formula; system; functional; remark; result
SiH₄ adsorbate on a hydroxylated monoclinic ZrO₂(001) surface with a bridging OH coverage of 7.5 per nm²; coverage 0.93 per nm², intact; rev-vdW-DF2//r²SCAN+rVV10; not checked against measurements; ΔE_ads (negative means binding) -0.26 eV
WCl₅ on a Si(100)-(2×1) slab whose dimer atoms each carry one Cl; coverage 0.85 per nm², intact; ωB97M-V//r²SCAN+rVV10; not checked against measurements; ΔE_ads (negative means binding) -0.46 eV
InMe3 adsorbed on a free monolayer of MoS2, with one top S in 16 missing; coverage 0.72 per nm², intact; r²SCAN+rVV10; not checked against measurements; ΔE_ads (negative means binding) -0.66 eV
Ti(OiPr)4 adsorbed on 4H-SiC(0001), with one H on each top Si atom; coverage 0.64 per nm², intact; r²SCAN+rVV10; not checked against measurements; ΔE_ads (negative means binding) -0.74 eV
CH₃ on Al-terminated θ-CuAl₂(001); -; r²SCAN+rVV10//rev-vdW-DF2; the same calculation in rev-vdW-DF2 missed its lab check; "binding energy to the surface (negative if bound) -2.11 eV; formation energy with CH₄(g) and H₂(g) as reference states 0.24 eV"
Al(NMe2)3 adsorbed on Si0.5Ge0.5(100)-(2×1), with one H on each dimer atom; coverage 0.82 per nm², intact; HSE06-D3//r²SCAN+rVV10; "not checked against measurements; one random arrangement of the alloy; counts from the monomer, though the vapour can be largely dimers; at best metastable, as a reacted form is lower in r2SCAN+rVV10"; ΔE_ads (negative means binding) -0.77 eV
Co(acac)3 adsorbed on Co/Si-terminated CoSi(100); acac: acetylacetonate; r²SCAN+rVV10//rev-vdW-DF2; "the same calculation in rev-vdW-DF2 missed its lab check; the slab's lower magnetic state isn't used"; "binding energy to the surface (negative if bound) -2.54 eV; formation energy taking Co(s), CH₄(g), H₂O(g) and H₂(g) as the reference states 15.14 eV"
Zr(NEt2)4 adsorbed on bare Cu(111); coverage 0.67 per nm², intact; r²SCAN+rVV10; this method missed its lab check; ΔE_ads (negative means binding) -1.76 eV
H₂ adsorbed on ethylbenzene-precovered Mo(110) (1.1 PhEt/nm²); 1.75 nm² cell, PhEt: ethylbenzene; rev-vdW-DF2; "this method missed its lab check on clean surfaces; it may split as it lands"; binding energy to the surface (negative if bound) -0.39 eV
SiMe3(NMe2) adsorbed on amorphous HfO2 with 6.7 F per nm²; coverage 0.84 per nm², intact; r²SCAN+rVV10; "not checked against measurements; one small patch, and a learned potential made the glass; the surface is metastable, as it has a lower form"; ΔE_ads (negative means binding) -1.56 eV
MoOI₃ on tetragonal MoSi₂(112) with Si termination; -; optB88-vdW//rev-vdW-DF2; "the same calculation in rev-vdW-DF2 missed its lab check; some starts fell apart, so it may be short-lived"; "binding energy to the surface (negative if bound) -3.95 eV; formation energy taking Mo(s), HI(g), H₂O(g) and H₂(g) as the reference states -5.02 eV"
Ni(CO)₄ on Al/Ni-terminated NiAl(110) in the presence of preadsorbed CO (4.3 × 10¹⁴ cm⁻²); 0.94 nm² cell; r²SCAN+rVV10//rev-vdW-DF2; "the same calculation in rev-vdW-DF2 missed its lab check on clean surfaces; an adsorbed state may be short-lived; it may split as it lands"; "binding energy to the surface (negative if bound) -0.69 eV; adsorption energy relative to that on the clean surface (positive = destabilized) 0.10 eV"
MoOI₄ adspecies on the Si termination of Mo₅Si₃(110); -; r²SCAN+rVV10//rev-vdW-DF2; "the same calculation in rev-vdW-DF2 missed its lab check; some starts fell apart, so it may be short-lived"; "binding energy to the surface (negative if bound) -4.91 eV; formation energy taking Mo(s), HI(g), H₂O(g) and H₂(g) as the reference states -5.80 eV"
HfCl4 adsorbed on graphite(0001); coverage 0.77 per nm², intact; RPA@PBEsol//r²SCAN+rVV10; not checked against measurements; ΔE_ads (negative means binding) -0.44 eV
Mo(CO)₆ on am-InGaZnO₄ with a surface OH concentration of 6.9×10¹⁴ cm⁻²; coverage 0.86 per nm², intact; HSE06-D3//r²SCAN+rVV10; "not checked against measurements; one small patch, and a learned potential made the glass; the surface is metastable, as it has a lower form"; ΔE_ads (negative means binding) -0.80 eV
pyridine adsorbed on bare β-Si3N4(0001); coverage 0.67 per nm², intact; RPA+rSE@PBEsol//r²SCAN+rVV10; "not checked against measurements; the surface is metastable, as it has a lower form"; ΔE_ads (negative means binding) -4.87 eV
adsorbed N₂ on bare W(110); coverage 0.88 per nm², intact; RPBE; the same calculation in r2SCAN+rVV10 missed its lab check; ΔE_ads (negative means binding) -0.99 eV
1,3-dimethylimidazol-2-ylidene adsorbed on amorphous Al2O3 with 7.2 OH per nm²; coverage 0.90 per nm², intact; rev-vdW-DF2//r²SCAN+rVV10; "not checked against measurements; one small patch, and a learned potential made the glass; the surface is metastable, as it has a lower form"; ΔE_ads (negative means binding) -1.80 eV
1,2,4-triazole adsorbed on α-cristobalite SiO2(101) with 2.4 OSiMe3 and 2.4 OH per nm²; coverage 0.61 per nm², intact; ωB97M-V//r²SCAN+rVV10; "not checked against measurements; distant slab atoms move, so it may depend on the cell's size; one of several forms of this termination"; ΔE_ads (negative means binding) -0.92 eV
adsorbed HCl on bare Ta(110); coverage 0.81 per nm², intact; rev-vdW-DF2; "the same calculation in r2SCAN+rVV10 missed its lab check; at best metastable, as a reacted form is lower in r2SCAN+rVV10"; ΔE_ads (negative means binding) -0.26 eV
SiMe3Cl adsorbed on fluorinated wurtzite ZnO(10-10), with 11.9 F per nm²; coverage 0.75 per nm², intact; RPBE-D3//r²SCAN+rVV10; "not checked against measurements; the surface is metastable, as it has a lower form; at best metastable, as a reacted form is lower in r2SCAN+rVV10; a bond of the surface opens"; ΔE_ads (negative means binding) -0.66 eV
CO on the (111) surface of rhodium precovered with 6.0 oxygen atoms per nm²; 1.01 nm² cell; rev-vdW-DF2; this method missed its lab check on clean surfaces; "binding energy to the surface (negative if bound) -1.90 eV; adsorption energy relative to that on the clean surface (positive = destabilized) 0.20 eV"
atomic N adsorbed on fluorinated β-Ga2O3(010), with 2.9 terminal F and 8.7 bridging F per nm²; coverage 0.73 per nm²; RPBE-D3//r²SCAN+rVV10; "not checked against measurements; the surface is metastable, as it has a lower form; a bond of the surface opens"; "ΔE_ads (negative means binding) -1.34 eV; adsorption energy referenced to half a gas-phase N₂ molecule 3.72 eV"
ZrCl₄ on a Ge(100)-(2×1) slab whose dimer atoms each carry one Cl; coverage 0.78 per nm², intact; ωB97M-V//r²SCAN+rVV10; not checked against measurements; ΔE_ads (negative means binding) -0.61 eV
GaEt3 adsorbed on TiN(111), with a full layer of NH in the places of the next N; coverage 1.08 per nm², intact; vdW-DF2; "not checked against measurements; an idealized termination"; ΔE_ads (negative means binding) -0.75 eV
EtCOOH adsorbed on bare monoclinic WO3(001); coverage 0.92 per nm², intact; rev-vdW-DF2//r²SCAN+rVV10; -; ΔE_ads (negative means binding) -1.29 eV
AlMe3 adsorbed on amorphous Ta2O5 with 4.7 OH per nm²; coverage 0.79 per nm², intact; rev-vdW-DF2//r²SCAN+rVV10; "not checked against measurements; one small patch, and a learned potential made the glass; counts from the monomer, though the vapour can be largely dimers; the surface is metastable, as it has a lower form"; ΔE_ads (negative means binding) -1.56 eV
atomic H adsorbed on fluorinated MgO(111), with 13.1 bridging F per nm²; coverage 1.09 per nm²; HSE06-D3//r²SCAN+rVV10; not checked against measurements; "ΔE_ads (negative means binding) -0.04 eV; adsorption energy referenced to half a gas-phase H₂ molecule 2.23 eV"
NF3 adsorbed on bare rutile TiO2(110); coverage 0.87 per nm², intact; HSE06-D3//r²SCAN+rVV10; "not checked against measurements; depends on the slab's thickness"; ΔE_ads (negative means binding) -0.40 eV
RuO₄ on the (0001) surface of ruthenium precovered with 5.9 oxygen atoms per nm²; 1.02 nm² cell; rev-vdW-DF2; "this method missed its lab check on clean surfaces; a bond is so stretched that an adsorbate may be little more than its pieces; an adsorbed state may be short-lived; a ligand has nearly left the adsorbed molecule"; binding energy to the surface (negative if bound) -3.45 eV
adsorbed WF₆ on bare Co(0001); coverage 1.19 per nm², intact; vdW-DF2; "the same calculation in r2SCAN+rVV10 missed its lab check; partly dissociated, with a bond stretched by over 18%"; ΔE_ads (negative means binding) 0.20 eV
Al(Me-amd)Cl2 adsorbed on Al/Rh-terminated RhAl(110); Me-amd: N,N'-dimethylacetamidinate; RPBE//rev-vdW-DF2; the same calculation in rev-vdW-DF2 missed its lab check; "binding energy to the surface (negative if bound) 0.09 eV; formation energy with Al(s), CH₄(g), NH₃(g), HCl(g) and H₂(g) as reference species 2.09 eV"